Within transition-state theory on rev-vdW-DF2//r²SCAN+rVV10, the reaction O-SiH2(NEt2)* + NH3 → O-SiH(NH2)(NEt2)* + H2 (co-reactant's ligand exchange; following O-H* + SiH2(NEt2)2 → O-SiH2(NEt2)* + HNEt2; the grafted Si is bonded to one O of the surface) on α-cristobalite SiO2(101) with a single-silanol density of 4.9 nm⁻² (1.63 nm² cell) (remark: r2SCAN+rVV10 missed its lab check on barriers; a higher saddle may lie on the way) is found to have a log_10 r for barrier crossing from the gas phase (r in s⁻¹ per unoccupied site, p = 1 Torr, T = 100 °C) of -7.8, a log_10 r for barrier crossing from the gas phase (r in s⁻¹ per unoccupied site, p = 1 Torr, T = 200 °C) of -5.8, a log_10 r for barrier crossing from the gas phase (r in s⁻¹ per unoccupied site, p = 1 Torr, T = 300 °C) of -4.5, a log_10 r for barrier crossing from the gas phase (r in s⁻¹ per unoccupied site, p = 1 Torr, T = 400 °C) of -3.6, a log10(k/s⁻¹) from the adsorbed state at 100 °C of -5.2 and a log10(k/s⁻¹) from the adsorbed state at 200 °C of -1.7.